DFT results

Q: What does HSE06 on r2SCAN geometries give for a Zn atom (bonded to 4 O at 1.91 to 2.13 Å) in a-InGaZnO (In:Ga:Zn = 1:3:6) (defect-free, melt-quenched sample 1) (remark: such values missed their lab check; a learned potential made the glass)?
A: The ⁶⁷Zn NQCC (C_Q) is 30.1 MHz.

Task: estimate the LAK on r2SCAN geometries result for a Zn atom (bonded to 4 O; 3.98 Å from the defect) at an O vacancy holding one H (charge +1; as H on metal; the missing O was bonded to 2 In and 1 Ga; nearest metals Ga at 1.8 Å, In at 2.3 Å, In at 2.7 Å, Zn at 3.2 Å and In at 3.5 Å) in low-density a-InGaZnO4 (ρ = 4.75 g/cm³) (remark: such values missed their lab check; a learned potential made the glass).
Answer: ⁶⁷Zn NQCC (C_Q) 30.8 MHz

Task: estimate the r²SCAN result for a Zn atom (bonded to 4 O at 1.91 to 2.04 Å) in amorphous Ga-Zn-O with Ga:Zn = 5:1 (defect-free, melt-quenched sample 1) (remark: such values missed their lab check; a learned potential made the glass).
Answer: ⁶⁷Zn NQCC (C_Q) 16.5 MHz and EFG asymmetry parameter η 0.51

Q: What does r²SCAN give for a Zn atom (bonded to 4 O at 2.01 to 2.04 Å) in amorphous Ga-Zn-O with Ga:Zn = 2:1 (defect-free, melt-quenched sample 2) (remark: such values missed their lab check; a learned potential made the glass)?
A: The ⁶⁷Zn NQCC (C_Q) is 26.3 MHz and the EFG asymmetry parameter η is 0.17.

Q: What does LAK on r2SCAN geometries give for a Zn atom (bonded to 4 O; 2.56 Å from the defect) at interstitial H (charge +1; as a hydroxyl; nearest metals Zn at 2.5 Å, Zn at 2.5 Å, Zn at 2.6 Å, Zn at 2.6 Å and Zn at 2.6 Å) in amorphous In-Zn oxide (In:Zn = 1:3) (remark: such values missed their lab check; a learned potential made the glass; includes a lasting rearrangement of the glass; the sign means little, as η is near 1)?
A: The ⁶⁷Zn NQCC (C_Q) is -11.0 MHz.

Task: estimate the r²SCAN result for a Zn atom (bonded to 4 O; 3.85 Å from the defect) at an O vacancy (charge +2; the missing O was bonded to 1 In, 1 Ga and 1 Zn; nearest metals Zn at 2.4 Å, In at 2.5 Å, Ga at 2.8 Å, Zn at 3.1 Å and Zn at 3.3 Å) in a-InGaZnO (In:Ga:Zn = 1:3:2) (remark: such values missed their lab check; a learned potential made the glass; the sign means little, as η is near 1).
Answer: ⁶⁷Zn NQCC (C_Q) -23.3 MHz and EFG asymmetry parameter η 0.90

Task: estimate the LAK on r2SCAN geometries result for a Zn atom (bonded to 4 O at 1.90 to 2.42 Å) in a-InGaZnO (In:Ga:Zn = 5:1:6) (defect-free, melt-quenched sample 3) (remark: such values missed their lab check; a learned potential made the glass).
Answer: ⁶⁷Zn NQCC (C_Q) 43.3 MHz

Q: What does LAK on r2SCAN geometries give for a Zn atom (neighbours O at 1.93, 1.93 and 2.01 Å; H at 1.78 Å; nearest metal Zn at 2.71 Å; 1.78 Å from the defect) at an O vacancy holding one H (charge +1; as H on metal; the missing O was bonded to 4 Zn; nearest metals Zn at 1.8 Å, Zn at 1.9 Å, Zn at 1.9 Å, Zn at 2.7 Å and Ga at 3.8 Å) in amorphous Ga-Zn-O with Ga:Zn = 1:5 (remark: such values missed their lab check; a learned potential made the glass)?
A: The ⁶⁷Zn NQCC (C_Q) is -15.3 MHz and the EFG asymmetry parameter η is 0.36.